DFT results

DFT-HSE06 predicts that PbSiGe2 (C2/m) (+3% uniaxial strain along [010]) has a strain energy per atom of 7.101 meV atom⁻¹ and a uniaxial tensile stress (negative in compression) of 2.875 GPa.

PBEsol+SOC gives AgAl2Ti (Fm-3m, cubic) a N(E) within ~0.2 eV of E_F of 0.875 states/eV per atom.

vdW-DF-cx gives As2HfNi2 (P-3m1, trigonal) a N(E) within ~0.2 eV of E_F of 0.594 states/eV per atom.

DFT-HSE06 predicts that AlBGa4Ir4 (C2/m, monoclinic) has a mean atomic volume of 14 Å3/atom.

MACE-MPA-0 (machine-learned potential) gives BaCu2Si (R-3m, rhombohedral) a Hill shear modulus of 28.90 GPa, a polycrystalline Young's modulus (Hill) of 74.01 GPa, an elastic stiffness coefficient c11 of 144.0 GPa, an elastic stiffness coefficient c12 of 47.67 GPa, an elastic stiffness coefficient c13 of 16.51 GPa and an elastic stiffness coefficient c33 of 84.46 GPa.

DFT-r2SCAN predicts that Pb3S2Se3Zn2 (R3m, rhombohedral) has a formation enthalpy of -0.6 eV per atom.

DFT-r2SCAN gives Heusler MnRh2Sn (remark: without LO-TO splitting) a maximum zone-center phonon frequency (no LO-TO splitting) of 215 cm-1.

SevenNet-l3i5 (machine-learned potential) gives Ag2BaGa (R-3m, rhombohedral) (remark: without LO-TO splitting) a maximum zone-center phonon frequency (no LO-TO splitting) of 125 cm-1.

DFT-r2SCAN gives AlCaGa2Mg (I-4m2, tetragonal) a phonon-limited in-plane resistivity ρ_ab at 300 K of 9.479 μΩ-cm, a phonon-limited electrical resistivity ρ_c at 300 K of 20.50 μΩ-cm, an EPC constant λ of 0.225 and an electronic mean free path at T = 300 K of 19.07 nm.

DFT-PBEsol gives Al2CuRu (R3m, rhombohedral) (fixed AgCuAl2 cell) a room-temperature resistivity of 35 μΩ-cm.

DFT (LDA) gives Cu2SrZn2Zr (P-3m1, trigonal) (fixed SrZrPt2Zn2 cell) a N(E) within ~0.2 eV of E_F of 0.654 states/eV per atom.

PET-MAD-S 1.6 (machine-learned potential) predicts that BaBr2Ca2I4 (C2, monoclinic) has a formation enthalpy of -2.2 eV per atom.

DFT-r2SCAN gives Ag3AuSeTe (R3, rhombohedral) a minimum optical phonon frequency ω_min at the Γ point (imaginary modes negative) of 42.63 cm-1.

DD-PBE0 predicts that Sc2ZnGeO6 (R3) (+5.4% shear strain between [11-20] and [1-100]) has a theoretical band-gap energy of 5.8 eV.

DFT-PBEsol gives CuGeSr (P6_3/mmc, hexagonal) ((11-20) biaxial strain, ε = +0.8%) a N(E) within ~0.2 eV of E_F of 0.775 states/eV per atom, a strain energy per atom of 0.699 meV atom⁻¹ and a mean biaxial stress (tension positive) of 0.703 GPa.

PBEsol+U gives Mg2CdZnO4 (P3m1) a theoretical lowest direct bandgap of 0.952 eV.

SOGGA predicts that Ca3AlO (Pm-3m) (-0.5% uniaxial strain along [110]) (remark: doubtful: the k-mesh, or the interpolation on it, may be too coarse; without LO-TO splitting) has a maximum zone-center phonon frequency (no LO-TO splitting) of 287 cm-1.

DFT-PBEsol gives Br2Cl4HfRb2 (I4/mmm, tetragonal) (remark: without LO-TO splitting) a maximum zone-center phonon frequency (no LO-TO splitting) of 312 cm-1.

vdW-DF-C09 predicts that HfMgSc2 (Cmmm, orthorhombic) has a mean atomic volume of 23 Å3/atom.

BEEF-vdW gives O2SSeTe2 (Pm, monoclinic) (remark: doubtful: it relaxed to a cell whose proportions differ from the given one's by over 8%) a maximum phonon frequency at Γ (simulation cell) of 609.3 cm-1.

revTPSS predicts that MgYIr2In2 (P-3m1) has a mean atomic volume of 19 Å3/atom.

DFT-r2SCAN gives AlCa4InLa2O2 (I4/mmm, tetragonal) a N(E) within ~0.2 eV of E_F of 0.161 states/eV per atom.

MACE-MPA-0 (machine-learned potential) predicts that Ni3InN (Pm-3m) (remark: without LO-TO splitting) has a maximum zone-center phonon frequency (no LO-TO splitting) of 448 cm-1.

DFT-r2SCAN gives GaAl2N3 (P3m1) (+2% biaxial strain in the (0001) plane, other dimensions held) a strain energy per atom of 13.37 meV atom⁻¹ and a mean biaxial stress (tension positive) of 9.814 GPa.